{"formula": "YZr2N3", "sg": "P4/mmm", "case": "spin-orbit: if heavy", "xc": "r2SCAN with the coupling to phonons", "Sommerfeld coefficient γ (r2SCAN, SOC-corrected where applicable) [mJ/(mol K²)]": 6.81}
{"formula": "tetragonal SrPt2As2", "sg": "I4/mmm, no. 139", "xc": "r²SCAN", "E_f [eV/atom]": -0.74}
{"formula": "rhombohedral Li3MnAl3O8", "sg": "R-3m, no. 166", "xc": "r2SCAN+U", "average volume per atom [Å^3/atom]": 8.7}
{"formula": "tetragonal CuAuInAlTe4", "sg": "I-4, no. 82", "xc": "r²SCAN", "magnetization M [Bohr magnetons per atom]": 0.00}